First-principles data

SrCa2MgO4 in Cmmm, No. 65 by PBEsol (remark: doubtful: the cell and its end members may not have kept one structure) => excess enthalpy over a mechanical mixture of Cmmm Ca3MgO4 and Cmmm Sr3MgO4 -4.187 meV atom⁻¹